Task: estimate the rev-vdW-DF2 with HSE06 band edges result for an interstitial silicon atom (Siᵢ) in zinc-blende indium monoantimonide (with the pure elements as reservoirs) (remark: an unsure finite-size correction; a lower state may be missing; not checked against measurements).
Answer: E_form (E_F at midgap) 1.94 eV and stable charge state q at midgap E_F 2 e

Task: estimate the DFT-r2SCAN result for a Zn atom (bonded to 4 O at 1.92 to 2.22 Å) in amorphous phase of In-Ga-Zn-O with 2:3:1 cation stoichiometry (defect-free, quenched sample 2) (remark: such values missed their lab check; a learned potential made the glass).
Answer: ⁶⁷Zn quadrupole coupling C_Q (eQV_zz/h) 32.7 MHz and η (EFG) 0.26

Task: estimate the HSE06 band edges on the r²SCAN+rVV10 line-up result for a wurtzite GaN(0001) thin-film capacitor with its top and bottom Al(111) electrodes shorted together (8 cation planes thick, fcc Al strained to fit the film, single domain) (remark: this method missed its lab check; an electrode reconstructed; an interface reacted; sensitive to the k-mesh; in GaN, electron barriers came out too high and hole barriers too low).
Answer: φ_Bn at the interface where P points from the electrode into the film 1.01 eV, Schottky barrier for electrons Φ_Bn (P toward the contact) 1.19 eV, hole injection barrier at the electrode from which the polarization points away 2.25 eV and hole injection barrier at the electrode to which the polarization points 2.07 eV

Task: estimate the rev-vdW-DF2 on r²SCAN+rVV10 geometries result for the reaction Si-O + HCl → Si-Cl + H-O of one molecule with one Si-O bond in amorphous SiO2 (at one 1.62 Å bond picked for a low transition state, with the attacked Si bonded to 4 O, and the leaving O to 2 Si at an angle of 128° to the bond) (remark: the same calculation in r2SCAN+rVV10 missed its lab check on reaction energies; a learned potential made the glass).
Answer: energy of reaction from the separated gas molecule and glass, negative when energetically favored 0.52 eV

Task: estimate the r²SCAN+rVV10 result for the band of the rock of CH3 bonded to C (mixed with the N-C stretch of CH2 bonded to C and N; the 2nd highest in wavenumber of 3 such; 3 modes per cell) at the reacting site after the step O-H* + Hf(NEtMe)4 → O-Hf(NEtMe)3* + HNEtMe on Si(100)-(2×1), with one OH and one H on each dimer, and every OH on the same side of the row (1.2 nm² cell) (remark: the product may have lower forms).
Answer: weight of the assigned motion in the band 23 %

Task: estimate the detailed balance with unit sticking on r²SCAN+rVV10//rev-vdW-DF2 result for Al(N(CH3)2)2(EtCp) adsorbed on Al/Ir-terminated IrAl(110) (remark: the same calculation in rev-vdW-DF2 missed its lab check on binding energies).
Answer: log10(k_des/s⁻¹) at 200 °C -22.6, log10(k_des/s⁻¹) at 300 °C -14.8 and log10(k_des/s⁻¹) at 400 °C -9.5

Q: What does r²SCAN-D4/SMD//B3LYP-D4 give for the transformation of CH₃C(O)OOH plus SiH(OH)(GeH₃)₂ into CH₃COOH plus SiH(OH)(GeH₃)(OGeH₃) under aqueous conditions (undissociated molecules at 1 mol/L in pure water, no explicit solvent) (remark: checked against only a few measurements)?
A: The ΔG at 25 °C is -438.4 kJ mol⁻¹.

Task: estimate the r²SCAN with HSE06 band edges result for nitrogen substituting for oxygen (NO) in m-zirconium(IV) oxide (on the 4e site with 3 Zr + 1 O neighbours at a mean 2.21 Å) (remark: the host's gap may be too narrow; this method missed its lab check).
Answer: transition level (0/2+) above E_v 1.75 eV, transition level (0/2+) below E_c 3.46 eV, acceptor ionization energy (-/0) 2.04 eV and acceptor level (-/0) below E_c 3.16 eV